Calculated properties

FeNi3 (111) [Pm-3m]/Mg2Sn (111) [Fm-3m] interface
functional: r2SCAN+rVV10
remark: this method failed a lab check: work of separation
work of separation per unit area: 2.14 J/m^2

W (100) [Im-3m]/Zn3Mo2O9 (10-2) [P2_1/m] interface
functional: r2SCAN+rVV10
remark: this method failed a lab check: work of separation
work of separation per unit area: 2.74 J/m^2